Simulation summary

At the DFT-r2SCAN level, Ba4Pd3 (I-43d) shows a G of 11 GPa and a Young's modulus of 29 GPa.
At the r2SCAN+U level, Sr2GdCu3O7 (Pmmm) shows a G of 57 GPa and a Young's modulus of 150 GPa.
At the DFT-r2SCAN level, PrNiGa (Pnma) (remark: 4f levels left out) shows a calculated bandgap energy of 0.00 eV.
At the DFT-r2SCAN level, hexagonal Pd2Ge (P-62m) (no spin) shows a volume per atom of 15.0 A^3/atom.
At the DFT-r2SCAN level, beta-lead orthovanadate shows an E_form of -2.08 eV atom⁻¹. Measurements on Pb3V2O8 (P21/c) find a formation enthalpy of -2374 kJ/mol (298 K).
According to DFT-HSE06, HfZr2N4 (Cmcm) has a N_v*K* for holes (HSE06) of 1.4, a HSE06 hole effective mass along the lightest direction of 0.36 m_0, a HSE06 hole effective mass along the heaviest direction of 2.70 m_0, a minimum vertical separation between the two highest valence bands near the VBM (HSE06) of 0.35 eV, an assured hole complexity factor calculated with the HSE06 hybrid functional of 1.4 and an assured hole density-of-states effective mass (HSE06) of 1.05 m_0.
At the DFT-r2SCAN level, BaSm2FeTe5 (I4/mcm) shows a crystallographic density D_x of 6.55 g/cm^3 and a formation energy ΔE_cp relative to the most competing phases of 110 meV/atom.
According to DFT-r2SCAN, SrPdCu (Imma) has a magnetic moment of 0.00 μB/atom.